First-principles data

| formula | space group | system | theory | remark | E_surf [J/m2] | experiment |
|---|---|---|---|---|---|---|
| aluminum(III) oxide | R-3, no. 148 | (11-20) facet, 9.6 Å thick layer | DFT (PBE) | doubtful: it includes the strain energy of another functional's geometry | 1.7 | Al2O3 (phase not stated): mean surface energy = 0.905 J/m² (face) |
| SrCaPCl | P4/mmm, no. 123 | (110) facet, 15.2 Å thick layer | rSCAN | doubtful: it includes the strain energy of another functional's geometry | 0.3 | - |